Computed values

Task: estimate the DD-RSH-CAM result for an antimony substitutional on germanium (Sb_Ge) in ordered GeSe0.75S0.25 [P-1, triclinic] (ordered alloy, Wyckoff position 2i with 1 S and 2 Se neighbors at an average distance of 2.53 Å) (remark: this method missed its lab check).
Answer: most positive stable charge state 1 e and lowest stable net charge -1 e

Q: What does DFT (r2SCAN) give for an O atom (bonded to 2 In and 2 Zn; 2.88 Å from the defect) at an O vacancy (charge 0; the missing O was bonded to 3 In and 2 Zn; nearest metals Zn at 1.6 Å, In at 1.9 Å, In at 2.4 Å, Zn at 2.4 Å and In at 2.7 Å) in amorphous In-Zn mixed oxide with a molar In-to-Zn ratio of 1:2 (remark: such values missed their lab check; a learned potential made the glass; includes a lasting rearrangement of the glass)?
A: The ¹⁷O C_Q is 3.43 MHz and the asymmetry parameter of the nuclear quadrupole interaction is 0.30.

Task: estimate the DFT (r2SCAN) result for Pb segregated at the Σ5 (210)[001] symmetric tilt grain boundary in bcc Mo (solute coverage of one atom per 0.89 nm²) (remark: this method missed its lab check).
Answer: segregation energy at the preferred site with respect to the substitutional position in bulk Mo (negative = exothermic) -1.49 eV

Q: What does optB88-vdW//rev-vdW-DF2 give for the reaction AlH(CH3)2* → AlH(CH3)* + CH3* on Al-terminated RuAl(100) precovered with 1.9 PF3 per nm² (1.07 nm² cell) (remark: the same calculation in rev-vdW-DF2 missed its lab check on clean surfaces' barriers)?
A: The Ea,rev (from separately adsorbed products) is 0.36 eV, the saddle-point energy with respect to the gaseous reactant is -1.39 eV and the change in apparent activation energy relative to the clean surface, both measured from the gas phase is -0.07 eV.

Q: What does HSE06 ΔSCF give for an In atom (bonded to 7 O at 2.19 to 2.47 Å; bonded to the added O; 5.4 Å into the amorphous InGa3Zn2O8 from the other interface) at interstitial O (charge -2; 6.5 Å into the amorphous InGa3Zn2O8 from the interface) in a stack of amorphous Al2O3 on amorphous InGa3Zn2O8 (remark: atoms' shifts narrowly missed their lab check; one small model of the interface; includes a wider rearrangement of the stack; atoms move off their sites)?
A: The defect-induced shift in the In 3d binding energy of the same atom is -0.46 eV.

Task: estimate the transition-state theory on HSE06-D3(BJ)//r2SCAN+rVV10 result for the reaction O-Mn(C5H5)* + HCOOH → O-Mn(O2CH)* + CpH (co-reactant's ligand exchange; following O-H* + MnCp2 → O-Mn(C5H5)* + CpH; the grafted Mn is bonded to one O and one OH of the surface) on hydroxylated (101) surface of α-cristobalite SiO2, 4.9 OH nm⁻², all single silanols (1.63 nm² surface cell) (remark: r2SCAN+rVV10 missed its lab check on barriers; the products lie above the transition state; the reference surface isn't in its lowest form; the reference surface relaxed to a lower form; the surface rearranged as it relaxed).
Answer: base-10 logarithm of the rate constant (s⁻¹) at 100 °C, with the adsorbed state as the initial state 8.0, base-10 logarithm of the rate constant (s⁻¹) at 200 °C, with the adsorbed state as the initial state 9.1, base-10 logarithm of the rate constant (s⁻¹) at 300 °C, with the adsorbed state as the initial state 9.8 and base-10 logarithm of the rate constant (s⁻¹) at 400 °C, with the adsorbed state as the initial state 10.3

Task: estimate the DFT (PBEsol) result for the band of the antisymmetric Si-N stretch of NH bonded to two Si (mixed with the Si-O stretch of OH bonded to Si; bend of OH bonded to Si; 11 modes per cell) on β-Si3N4(0001) functionalized with OH at 6.0/nm² and NH at 6.0/nm² (cell area 1.5 nm²) (remark: not checked against measurements).
Answer: IIR per cell (E ⊥ surface) 14 km/mol

Q: What does rev-vdW-DF2 give for an ordered monolayer of the amine C8H19N (R-NH2 → RNH2*, R = octyl) on bare tetragonal SrTiO3(001), TiO2-ended (molecular coverage 3.3 nm⁻², 1 per periodic cell) (remark: this kind of calculation missed its lab check)?
A: The ML thickness (top atom of uncoated substrate to top atom of film, leaving out H) is 7.9 Å.

Q: What does PBEsol on r2SCAN geometries give for one additional Rh atom in an H-free amorphous SiOC network with 9% C (charge state q = +2, electron chemical potential at midgap, average over the cells' most stable sites) (remark: not checked against measurements; the glass is a bond-switching model; this method may prefer other sites)?
A: The heat of solution relative to bulk Rh is 5.99 eV and the solution energy referenced to the isolated Rh atom is -0.69 eV.

Q: What does HSE06 on r2SCAN geometries give for diamond (Fd-3m) with Sn on 0.781% of the C sites (1.4×10²¹ cm⁻³) (periodic array of neutral dopants, at the undoped r2SCAN lattice, no spin-orbit coupling) (remark: not checked against measurements)?
A: The conduction-band velocity normalised to the undoped value, after correction for supercell folding, at the energy to which one electron per dopant would fill the band is 0.98, the Bloch spectral weight of the unfolded CB where EF would lie if each dopant donated one electron is 81 %, the tin admixture in the conduction band at the level reached if each dopant gave one electron is 1.6 % and the pre-doping CB weight on the replaced atom at EF for 1 e⁻ per dopant is 0.8 %.

Q: What does RPBE//rev-vdW-DF2 give for Al(CH3CH(CH2)CH3)3 adsorbed on Al/Ni-terminated NiAl(110) precovered with 1.2 iPr-amd per nm² (1.64 nm² cell, iPr-amd: N,N'-diisopropylacetamidinate) (remark: a rough estimate, and no saddle; the path's top lies elsewhere)?
A: The energy barrier for the molecule to penetrate the adlayer, relative to the gas phase is 5.32 eV.

Q: What does hybrid DFT (HSE06) give for a complex of an oxygen interstitial defect and a gold substitutional (O_i–Au_Si) in c-Si (ground-state configuration in each charge state)?
A: The lowest principal value of the force dipole tensor at defect charge q = -1, Fermi level at the top of the valence band (positive when it dilates the crystal) is -3.0 eV, the second-largest principal value of the elastic dipole tensor Pij at q = -1 with the Fermi level at the valence band edge (positive sign for expansion) is 10.0 eV and the maximum principal elastic dipole, charge -1, EF − E_VBM = 0 (positive for expansion) is 17.2 eV.